First-principles data

## tetragonal Al5Co4Ta (P4/mmm), +0.5% biaxial strain in the (001) plane
PBEsol+DMFT results
largest lasting moment of a d shell in the paramagnet: 0.187 μB
largest instantaneous moment of a d shell: 1.327 μB
mass enhancement of the quasiparticles: 1.352

## tetragonal Al2CoIr (P4/mmm), on the lattice of IrCoGa2
PBEsol+DMFT results
largest lasting moment of a d shell in the paramagnet: 0.238 μB
largest instantaneous moment of a d shell: 1.353 μB
mass enhancement of the quasiparticles: 1.479

## FeCo3Pd (Imm2)
PBEsol+DMFT results
largest lasting moment of a d shell in the paramagnet: 1.891 μB
largest instantaneous moment of a d shell: 2.434 μB

## trigonal CrNb3Zr2N6 (P3m1)
PBEsol+DMFT results
largest lasting moment of a d shell in the paramagnet: 1.975 μB
largest instantaneous moment of a d shell: 2.493 μB

## orthorhombic Ga6Rh5Mn (Immm)
PBEsol+DMFT results
largest lasting moment of a d shell in the paramagnet: 0.893 μB
largest instantaneous moment of a d shell: 2.105 μB
mass enhancement of the quasiparticles: 1.484

## Co3Pt2 (P-3m1), +1.5% biaxial strain in the (0001) plane
PBEsol+DMFT results
largest lasting moment of a d shell in the paramagnet: 1.210 μB
largest instantaneous moment of a d shell: 1.771 μB
mass enhancement of the quasiparticles: 2.500

## hexagonal Fe2LaGe (P63/mmc)
PBEsol+DMFT results
largest lasting moment of a d shell in the paramagnet: 1.047 μB
largest instantaneous moment of a d shell: 1.984 μB
mass enhancement of the quasiparticles: 2.624

## cubic Ni3MgO4 (Pm-3n)
PBEsol+DMFT results
largest lasting moment of a d shell in the paramagnet: 0.910 μB
largest instantaneous moment of a d shell: 1.444 μB
mass enhancement of the quasiparticles: 4.254

## Ti2ZrMoSe8 (C2/m), +1.5% biaxial strain in the (100) plane
PBEsol+DMFT results
largest lasting moment of a d shell in the paramagnet: 1.384 μB
largest instantaneous moment of a d shell: 2.191 μB

## rhombohedral SnCr2NiO6 (R3), +0.75% biaxial strain in the (11-20) plane
PBEsol+DMFT results
largest lasting moment of a d shell in the paramagnet: 2.936 μB
largest instantaneous moment of a d shell: 3.069 μB

## Hf2VSi2Ge (Cmmm)
PBEsol+DMFT results
largest lasting moment of a d shell in the paramagnet: 0.534 μB
largest instantaneous moment of a d shell: 1.898 μB
mass enhancement of the quasiparticles: 1.240

## trigonal NiBaO2 (P3121)
PBEsol+DMFT results
largest lasting moment of a d shell in the paramagnet: 1.873 μB
largest instantaneous moment of a d shell: 1.911 μB

## CrO3 (Pm-3m)
PBEsol+DMFT results
remark: not the ground state
largest lasting moment of a d shell in the paramagnet: 2.759 μB
largest instantaneous moment of a d shell: 3.167 μB

## orthorhombic Co2FeB (Pnma)
PBEsol+DMFT results
largest lasting moment of a d shell in the paramagnet: 1.563 μB
largest instantaneous moment of a d shell: 2.232 μB
mass enhancement of the quasiparticles: 2.471

## Co3CuAl4 (Pmmm)
PBEsol+DMFT results
largest lasting moment of a d shell in the paramagnet: 0.295 μB
largest instantaneous moment of a d shell: 1.343 μB
mass enhancement of the quasiparticles: 1.516

## trigonal Pt3TiSe6Te2 (P3m1), on the lattice of HfPt3Se6Te2
PBEsol+DMFT results
largest lasting moment of a d shell in the paramagnet: 0.229 μB
largest instantaneous moment of a d shell: 1.463 μB
mass enhancement of the quasiparticles: 1.175